Calculated properties

* Ag3AsSe4 [No. 215]: r²SCAN average volume per atom 26.1 Å³ per atom